Computed values

When ScTaIr2SnTe [P-4m2] is calculated with DFT (r2SCAN), the density is 11.65 g/cm³, the energy above competing phases is 119 meV/atom and the cohesive energy is 6.06 eV/atom. When MgPd2In2 [P-3m1] is calculated with DFT (r2SCAN), the density is 8.03 g/cm³, the energy above competing phases is -22 meV/atom, the cohesive energy is 3.56 eV/atom and the states at Fermi level is 0.33 per eV per atom. We ran DFT (r2SCAN) on CoPd2Pt2 [P2/m] and found that its density is 15.12 g/cm³, its energy above competing phases is 44 meV/atom, its cohesive energy is 4.92 eV/atom and its states at Fermi level is 0.79 per eV per atom. When Cs2Sc18S21 [P-62m] is calculated with r²SCAN+rVV10, the density is 3.52 g/cm³, the energy above competing phases is 36 meV/atom, the cohesive energy is 5.58 eV/atom and the states at Fermi level is 0.39 per eV per atom. We ran DFT (r2SCAN) on Lu2ReRu3 [P63/mmc] and found that its density is 13.48 g/cm³, its energy above competing phases is -1 meV/atom, its cohesive energy is 6.18 eV/atom and its states at Fermi level is 0.73 per eV per atom. When Hf3Re2N [P4_132] is calculated with DFT (r2SCAN), the density is 16.01 g/cm³, the energy above competing phases is 102 meV/atom, the cohesive energy is 7.31 eV/atom and the states at Fermi level is 0.55 per eV per atom. We ran DFT (r2SCAN) on Pt4Sc3InO14 [R-3m] and found that its density is 8.59 g/cm³, its energy above competing phases is 7 meV/atom and its cohesive energy is 5.43 eV/atom. We ran DFT (r2SCAN) on calcium hafnate [R-3] and found that its density is 6.56 g/cm³, its energy above competing phases is 31 meV/atom and its cohesive energy is 7.02 eV/atom. We ran DFT (r2SCAN) on RuAuAl2 [P4/mmm] and found that its density is 10.16 g/cm³, its energy above competing phases is 14 meV/atom, its cohesive energy is 4.84 eV/atom and its states at Fermi level is 0.26 per eV per atom. We ran r²SCAN+rVV10 on ZnBe2Te3 [P6_1] and found that its density is 5.34 g/cm³, its energy above competing phases is 16 meV/atom and its cohesive energy is 3.30 eV/atom. When Pr5Sb2Te2 [P4/nmm] is calculated with r²SCAN+rVV10, the density is 6.85 g/cm³, the energy above competing phases is 19 meV/atom and the states at Fermi level is 0.57 per eV per atom. When Fe3CrN4 [P-4m2] is calculated with DFT (r2SCAN), the density is 5.27 g/cm³, the energy above competing phases is 46 meV/atom, the cohesive energy is 4.86 eV/atom and the states at Fermi level is 0.16 per eV per atom. Experimentally, SiSe2 (Ibam) has a density of 3.65 g/cm³. Experimentally, SiSe2 (phase not stated) has a cohesive energy of 3.61 eV per atom (heats of formation). We ran DFT (r2SCAN) on silicon diselenide [Pna2_1] and found that its density is 3.92 g/cm³, its energy above competing phases is 47 meV/atom and its cohesive energy is 3.72 eV/atom. When GaAl7Sb8 [P3m1] is calculated with DFT (r2SCAN), the density is 4.35 g/cm³, the energy above competing phases is 9 meV/atom and the cohesive energy is 3.28 eV/atom. We ran r²SCAN+rVV10 on CdBeSe2 [P4_12_12] and found that its density is 5.09 g/cm³, its energy above competing phases is 78 meV/atom and its cohesive energy is 3.41 eV/atom. We ran DFT (r2SCAN) on Ni3Pd [I4/mmm] and found that its density is 9.99 g/cm³, its energy above competing phases is 48 meV/atom, its cohesive energy is 4.47 eV/atom and its states at Fermi level is 1.25 per eV per atom. When Sc5Zr11HgB30Bi [P3m1] is calculated with DFT (r2SCAN), the density is 6.12 g/cm³, the energy above competing phases is 38 meV/atom, the cohesive energy is 6.61 eV/atom and the states at Fermi level is 0.18 per eV per atom. When CaZrO3 (Pnma) is measured, the density is 4.621 g/cm³ (perovskite type, X-ray cell volume). When orthorhombic calcium zirconate is calculated with DFT (r2SCAN), the density is 4.62 g/cm³, the energy above competing phases is -20 meV/atom and the cohesive energy is 6.85 eV/atom. When ReO [P-3m1] (no spin) is calculated with DFT (r2SCAN), the density is 13.41 g/cm³, the cohesive energy is 6.32 eV/atom and the states at Fermi level is 0.461 per eV per atom. When La2ScAlO6 [R-3] is calculated with DFT (r2SCAN), the density is 6.14 g/cm³, the energy above competing phases is 19 meV/atom and the cohesive energy is 6.96 eV/atom. When FeB (Pnma) is measured, the density is 6.706 g/cm³ (X-ray). We ran DFT (r2SCAN) on iron monoboride [Cmcm] and found that its density is 6.87 g/cm³, its energy above competing phases is -51 meV/atom, its cohesive energy is 5.69 eV/atom and its states at Fermi level is 0.46 per eV per atom. We ran DFT (r2SCAN) on LiSrCaMg2AlN4 [P2_1/m] and found that its density is 3.43 g/cm³, its energy above competing phases is 18 meV/atom and its cohesive energy is 4.20 eV/atom. When Nb3S4 [P63/m] is calculated with B3LYP, the density is 4.77 g/cm³. When Tl2S (R-3) is measured, the density is 8.5 g/cm³ and the cohesive energy is 2.52 eV per atom (heats of formation). We ran r²SCAN+rVV10 on Tl2S [Fd-3m] and found that its density is 8.14 g/cm³, its energy above competing phases is 13 meV/atom and its cohesive energy is 3.00 eV/atom. We ran DFT (r2SCAN) on K2BaAuBO3 [P6_3/mmc] and found that its density is 4.30 g/cm³, its energy above competing phases is 72 meV/atom and its cohesive energy is 4.75 eV/atom. When NiW4Mo3S14 [R3] is calculated with r²SCAN+rVV10, the density is 6.59 g/cm³, the energy above competing phases is 25 meV/atom and the cohesive energy is 5.41 eV/atom. We ran DFT (r2SCAN) on TiW [Pm-3m] and found that its density is 12.14 g/cm³, its cohesive energy is 6.19 eV/atom and its states at Fermi level is 1.713 per eV per atom. When CoNi2Pd [P4/mmm] is calculated with DFT (r2SCAN), the density is 9.85 g/cm³, the energy above competing phases is 71 meV/atom, the cohesive energy is 4.48 eV/atom and the states at Fermi level is 1.28 per eV per atom. We ran r²SCAN+rVV10 on Ta11W5Pb [P4/nmm] and found that its density is 17.03 g/cm³, its energy above competing phases is 48 meV/atom, its cohesive energy is 8.07 eV/atom and its states at Fermi level is 0.89 per eV per atom. When SnGeClF3 [P213] is calculated with r²SCAN+rVV10, the density is 4.37 g/cm³, the energy above competing phases is 25 meV/atom and the cohesive energy is 3.95 eV/atom. When Ta8Mo4AsS23 [Cm] is calculated with DFT (r2SCAN), the density is 6.11 g/cm³, the energy above competing phases is 55 meV/atom, the cohesive energy is 5.41 eV/atom and the states at Fermi level is 0.24 per eV per atom. We ran DFT (r2SCAN) on Co8Ru8InAl15 [P4/nmm] and found that its density is 7.40 g/cm³, its cohesive energy is 5.10 eV/atom and its states at Fermi level is 0.281 per eV per atom.